With PET-OMat-S (machine-learned potential), we obtain for beta-iron tetraphosphide (ε_biax = -1.5% in the (001) plane) an E(ε) − E(0) of 7.309 meV atom⁻¹ and a half-trace of the in-plane stress tensor (compression negative) of -5.504 GPa. Calculations on Ni8GeSi7 in Pm (+3.6% uniaxial strain along [001]) with r2SCAN (remark: doubtful) yield an E(ε) − E(0) of 7.852 meV atom⁻¹.